La5RuZn2 (space group Pbam); r2SCAN; spectral width of the hyperbolic regime 0.00 eV; interband ε_2 averaged over 800–2500 nm 44
tetragonal Sr2MgZnBi4 (space group I-4m2); r2SCAN+rVV10; spectral width of the hyperbolic regime 1.19 eV; interband ε_2 averaged over 800–2500 nm 5.2
trigonal Sc3Pt2Zn (space group P-3m1); r2SCAN; spectral width of the hyperbolic regime 0.00 eV; interband ε_2 averaged over 800–2500 nm 30
tetragonal MgAg4Zn5 (space group P4/mmm); r2SCAN; spectral width of the hyperbolic regime 0.00 eV; interband ε_2 averaged over 800–2500 nm 26
orthorhombic Sr2Zn2Al (space group Immm); r2SCAN; spectral width of the hyperbolic regime 0.00 eV; interband ε_2 averaged over 800–2500 nm 28
Hf2ZnC (space group R3m); r2SCAN; spectral width of the hyperbolic regime 0.00 eV; interband ε_2 averaged over 800–2500 nm 32
hexagonal LaAl5 (space group P6/mmm); r2SCAN; spectral width of the hyperbolic regime 0.00 eV; interband ε_2 averaged over 800–2500 nm 61
hexagonal Sc4InGeC2 (space group P-6m2); r2SCAN; spectral width of the hyperbolic regime 0.52 eV; interband ε_2 averaged over 800–2500 nm 14
tetragonal Mg4PdGa (space group I422); r2SCAN; spectral width of the hyperbolic regime 0.00 eV; interband ε_2 averaged over 800–2500 nm 62
rhombohedral SrAg9Bi2 (space group R-3m); r2SCAN; spectral width of the hyperbolic regime 0.00 eV; interband ε_2 averaged over 800–2500 nm 43
tetragonal YRhBC (space group P4/nmm); r2SCAN; spectral width of the hyperbolic regime 0.00 eV; interband ε_2 averaged over 800–2500 nm 22
tetragonal La2Te (space group I4/mmm); r2SCAN+rVV10; spectral width of the hyperbolic regime 0.00 eV; interband ε_2 averaged over 800–2500 nm 35